Calculated properties

Task: estimate the r2SCAN meta-GGA result for Pt2AgCu4 (R3m).
Answer: enthalpy of formation -0.05 eV per atom

Task: estimate the r2SCAN+D3(BJ) result for TaTe5 (Cmcm, no. 63).
Answer: enthalpy of formation -0.18 eV per atom

Task: estimate the r2SCAN meta-GGA result for LuGaB2O6 (R-3, no. 148).
Answer: enthalpy of formation -2.84 eV per atom

Q: What does DFT (PBEsol) give for the (001) face of Sc2Ta3C4 (C2/m, no. 12) (20.6 Å thick)?
A: The average DOS within approximately ±0.2 eV of the Fermi level is 0.330 states/eV per atom.

Task: estimate the DFT-LDA result for a palladium-on-copper substitution (site 1 of 4) in PtAg3Cu4 (Pmm2, no. 25) (doped with 25% palladium).
Answer: average DOS within approximately ±0.4 eV of the Fermi level 0.402 states/eV per atom

Task: estimate the DFT (PBEsol) result for the (100) face of CdHg2SeTe2 (Imm2, no. 44) (4.5 Å thick).
Answer: electron affinity (EA) 4.04 eV

Task: estimate the r2SCAN+rVV10 result for the (010) face of Cs2Cd2SPo2 (C2/m, no. 12) (11.8 Å thick).
Answer: calculated energy band gap 1.75 eV

Task: estimate the optB88-vdW result for SrPd (P2_1/m, no. 11).
Answer: average DOS within approximately ±0.4 eV of the Fermi level 0.335 states/eV per atom

Task: estimate the PBEsol+DMFT result for a (0001) film of VSn2 (about 7 Å thick, with Al for the outermost Sn).
Answer: largest long-lived d-shell local moment in the paramagnetic state 3.138 μB and instantaneous d-shell moment (maximum over sites) 3.398 μB

Q: What does HSE03 give for the (010) face of LaCo2Ga5 (Immm, no. 71) (13.7 Å thick)?
A: The average DOS within approximately ±0.2 eV of the Fermi level is 0.386 states/eV per atom.

Q: What does r2SCAN meta-GGA give for BiSbGeO5 (Cm, no. 8)?
A: The enthalpy of formation is -1.56 eV per atom.

Q: What does HSE06 hybrid DFT give for the (100) face of Nb2WMo6 (C2/m, no. 12) (18.2 Å thick)?
A: The average DOS within approximately ±0.2 eV of the Fermi level is 0.540 states/eV per atom.